DFT results

formula & symmetry & case & experimental value & method & result \\
\hline
magnesium selenate & I-4 & - & - & r²SCAN & lowest Γ-point phonon frequency excluding acoustic modes (imaginary reported as negative) 99.79 1/cm; mean electronic dielectric constant ε∞ 2.111; isotropically averaged refractive index n(λ → ∞) 1.453; double refraction (ne − no) 0.004 \\
FrCsPb2F6 (francium cesium lead fluoride) & Fm-3m & -2.4% biaxial strain in the (111) plane, other dimensions held & - & GGA-PBEsol & calculated minimum direct band gap 2.367 eV \\
intermetallic MnAu2 & I4/mmm & - & ordered moment = 3 μB (CaC2 type, for Mn) & GGA-PBEsol & DOS near EF (about ±0.2 eV) 0.312 states/eV per atom; mean carrier speed at the Fermi energy 8.062 10⁵ m/s; electron spin polarization in an energy window around EF -0.68 %; maximum spin magnetic moment on a single atom 3.867 μ_B \\
VMo & Pm-3m & - & - & MS-PBEl & DOS near EF (about ±0.4 eV) 0.846 states/eV per atom; alloy formation energy referenced to the Im-3m phases of molybdenum and vanadium -146.9 meV atom⁻¹ \\